DFT results

According to DFT (r2SCAN), Cl substituting for Al at the Σ5 (310)[001] symmetric tilt grain boundary in NiAl with the CsCl structure (Al substitutional site, 1.0 Å off the boundary plane, 1 solute/0.78 nm²) (remark: not checked against measurements; the solute relaxes over 1 Å off that site) has a segregation energy E_seg (zero: solute substituting in bulk NiAl, negative: bound) of -2.09 eV.